Calculated properties

clean, distorted cubic TaN(100) surface, O atom (in C2H3O; bonded to C, and to Ta of the surface) of reacted acetic acid (split into C2H3O (on Ta) and OH (on Ta)), adsorbate coverage of 0.65 per nm² | r2SCAN ΔSCF on r2SCAN+rVV10 geometries (remark: not checked against measurements; the thin slab distorts; the surface is metastable, as it has a lower form; the slab is probably too thin, so it may be 0.4 eV off; other products may be lower) | ΔBE(O 1s) vs. O bonded to C in AcOH(g) (adsorbate-free surface work function Φ added) -3.38 eV | initial-state contribution to the O 1s core-level shift relative to O bonded to C in gas-phase AcOH, with the work function of the adsorbate-free surface added 0.53 eV | final-state component ΔE_final of the O 1s shift from O bonded to C in AcOH gas, after addition of the work function of the surface without adsorbate -3.91 eV
H-free a-SiO_xC_y with 9 at.% C (cell composition Si42C10O64), reaction Si-C + HF → Si-F + H-C of one molecule with one Si-C bond, one site selected for low TS energy, d(Si–C) = 1.97 Å, attacked Si with 2 O and 2 C neighbors, leaving C with 4 Si, ∠Si–C–Si = 84°, 104°, 129° from the attacked bond | r2SCAN+rVV10 (remark: this method missed its lab check on reaction energies; the glass is a bond-switching model) | reaction free energy (25 °C, 1 bar of each gas) -0.30 eV | reaction free energy (400 °C, 1 bar of each gas) 0.31 eV | reaction free energy (900 °C, 1 bar of each gas) 1.11 eV
alpha-quartz silica (P3_221, No. 154), defect pair of C on the Si site and the O vacancy, charge -2, atom: O with 1 C at 1.45 Å and 1 Si at 1.61 Å, 1.3 Å from the defect | PBEsol ΔSCF on r2SCAN geometries (remark: such values missed their lab check) | O 1s core-electron binding energy shift (ΔCEBE) relative to the pristine lattice -2.36 eV
a Ga dangling bond (backed by three N) near the interface of HfO2 on GaN(0001), 0.7 Å into the GaN from interface 1, the Ga face, (0001), of GaN against HfO2, total charge 0, reaction: Ga• + H2 → Ga-H + H | r²SCAN (remark: one path at one site in one model; the released atom ends up bonded, not free; not checked against measurements) | initial-state energy, EIS, with the lone neutral dangling bond and H2 in the gas phase as the energy zero 0.23 eV | ΔE_rxn (separated reactants → separated products) 1.13 eV
interstitial O in amorphous Ga-Zn oxide (Ga:Zn = 2:1), at a site where it rests at charge 0 as a peroxide ion, with O bonded to Ga at 1.86 Å, Ga at 1.92 Å, and O bonded to Ga at 2.04 Å, Zn at 2.11 Å | r²SCAN (remark: a learned potential made the glass; not checked against measurements, and a related check on crystals missed; the RPA puts such levels lower in energy; one site in one model) | (0/2-) CTL below the CBM 1.55 eV
SiCl4 adsorption on clean P4_2/mnm SnO2(110), intact molecule, surface coverage 0.78 nm^-2 | RPA@PBEsol//r2SCAN+rVV10 (remark: not checked against measurements; depends on the slab's thickness; at best metastable, as a reacted form is lower in r2SCAN+rVV10) | E_ads (negative for stable adsorption) -0.69 eV
asymmetric 48.9° grain boundary (1 -4 0)/(-10 -2 7) (Σ51) in bcc Nb | RPBE (remark: not checked against measurements; may depend on the cell's size) | grain boundary energy (γgb) 1.19 J m-2
the gas-phase ion-pair formation e⁻ + CH → C⁺ + H⁻ + e⁻ | B2GP-PLYP-D3(BJ)//ωB97X-D3(BJ) (remark: not checked against measurements) | minimum energy thermochemically required for the reaction at 0 K 14.17 eV
the reaction Ru(CO)* → Ru* + CO* on Ru/Si-terminated CsCl-type RuSi(110) | RPBE//rev-vdW-DF2 | activation energy from the adsorbed reactant 0.70 eV
amorphous H12Si108 (a-Si:H, 10 at.% H), reaction Si-H + HF → Si-F + H2 of one molecule with one Si-H bond, at one 1.49 Å bond picked for a low transition state, with the attacked Si bonded to H at 1.49, H at 1.49, Si at 2.30 and Si at 2.30 Å, and the leaving H to Si at 1.49 Å, the 2nd of 2 such, in the product | r2SCAN+rVV10 (remark: a learned potential made the glass) | Si–F_mol distance at the attacked Si 1.63 Å
the reaction Ru(CO)5(g) → Ru(s) + 5 CO(g) | CCSD(T) with measured sublimation enthalpies | ΔH(298 K) of reaction 1.84 eV
the gas-phase ion-pair formation e⁻ + RhHF2 → RhF2⁺ + H⁻ + e⁻ | r2SCAN-D4//ωB97X-D3(BJ) (remark: not checked against measurements) | minimum energy thermochemically required for the reaction at 0 K 12.22 eV
TiN (titanium nitride) (Fm-3m, No. 225), (3 3 2) surface plane, unreconstructed vicinal with (111) terraces ending in N, next-to-lowest-energy edge termination in PBEsol with chemical potentials halfway between their limits, least coordinated site 2-coordinate N, 0.33 extra N per repeat compared with bulk and terraces | r2SCAN+rVV10 on rescaled PBEsol geometries (remark: not checked against measurements; a single point with large forces left, so relaxing it would change the energy; may include a rearrangement that the flat terrace's cell can't make) | surface energy per unit area (chemical potentials midway between the pure elements' limits) 4.3 J m-2
2H-MoS2 (P63/mmc) with Nb on 12.5% of the Mo sites (2.3×10²¹ cm⁻³), bulk layered crystal, periodic array of neutral dopants, at the undoped r2SCAN+rVV10 lattice | r2SCAN on r2SCAN+rVV10 geometries (remark: the same calculation in HSE06 missed its lab check) | relative change in the optical effective mass due to spin-orbit coupling for the undoped host at the same hole density in the rigid-band approximation 0.0 %
Ir(111) surface vacancy (fcc), ideal bulk-truncated surface | PBEsol + transition-state theory with r2SCAN vibrations (remark: the same calculation in r2SCAN missed its lab check on pure metals' adatoms) | log10 D_defect (cm²/s) at 300 °C -21.6 | log10 of the surface diffusivity δD_s in cm³/s at 100 °C -63.5 | log10 of the surface diffusivity δD_s in cm³/s at 300 °C -44.3 | log10 of the surface diffusivity δD_s in cm³/s at 400 °C -39.0
MoOCl4(a) → MoCl4(a) + O(a) on the Mo(110) surface with a preadsorbed oxygen density of 10.7 atoms/nm², lateral cell area: 1.12 nm² | r2SCAN+rVV10//rev-vdW-DF2 (remark: the same calculation in rev-vdW-DF2 missed its lab check on clean surfaces' barriers; the layer rearranges into a higher form than its reference, and a lower one may exist; a pose with a barely broken bond is lower; an adsorbed state may be short-lived; it may split as it lands; the layer has a lower arrangement that the search missed; the barrier may be far too high, as the path may not begin at the reactant's lowest pose) | activation energy from the adsorbed reactant 0.98 eV
gaseous Mg(NEt2), name: (diethylamido)magnesium | ωB97M-V//ωB97X-D3(BJ) (remark: not checked against measurements) | adiabatic electron affinity (AEA) 1.12 eV
amorphous HfO2/amorphous InGaZnO4 heterostructure, Ga atom (bonded to 5 O at 1.83 to 2.04 Å; 2.6 Å from the defect's centre; 1.0 Å into the amorphous InGaZnO4 from the interface) at interstitial H (charge +1; 0.5 Å into the amorphous HfO2 from the interface) in a stack | PBEsol ΔSCF on HSE06 geometries (remark: atoms' shifts narrowly missed their lab check; one small model of the interface) | ΔEB(Ga 2p) referenced to the average line position inside the a-InGaZnO4 layer without the defect 0.08 eV | Ga 2p core-level shift in the initial-state approximation, relative to the average for atoms inside the amorphous InGaZnO4 in the absence of the defect -0.01 eV | final-state contribution to the Ga 2p core-level shift relative to the mean line inside defect-free amorphous InGaZnO4 0.09 eV
a 4-atom Ir cluster on monolayer MoSe2, lowest form found, unreacted with the surface | r2SCAN+rVV10 (remark: this method missed its lab check) | energy per atom relative to the bulk metal 3.33 eV | binding energy per atom relative to free atoms (positive = bound) 4.25 eV
reaction Al(CH3)2(Cp)* → Al(CH3)2* + (Cp)* on Al/Ni-terminated NiAl(110) | RPBE//rev-vdW-DF2 (remark: no saddle was found on the path) | energy of the highest point on the proposed path relative to the gas-phase reactant 0.47 eV
the gas-phase reaction InH2(nPr) → InH2 + nPr | CCSD(T)//PBE0-D3(BJ) (remark: not checked against measurements) | bond dissociation enthalpy (BDE) at 298 K 254.5 kJ mol⁻¹
reaction SiBr* + H* → HBr* + Si* on Si-terminated hexagonal MoSi2(10-11) | RPBE//rev-vdW-DF2 | ETS − EIS, with the reactants adsorbed separately as the initial state 1.71 eV
O vacancy with added S near the amorphous SiO2/amorphous InGaZnO4 interface (model 2), 0.4 Å deep in a-SiO2, measured from interface 1 | HSE (remark: one site in one model) | total spin magnetic moment (q = +1) 1 μB | nearest-neighbor distance of the S atom, to Si, charge state +1 2.174 Å | q_IAO(S), charge state +1 -0.06 e | max. Hirshfeld spin per atom (S, q = +1) 0.76 μB
W(110)/amorphous Al2O3/W(110) with an excess of 6.2 O atoms nm⁻², O atom (bonded to 1 Al at 1.74 Å and 3 W at 2.03 to 2.41 Å; 1.2 Å outside the electrode's outer plane) in a stack | r²SCAN (remark: one small model of the interface; the stack has a lower, rebuilt form) | ground-state QTAIM charge of O -1.42 e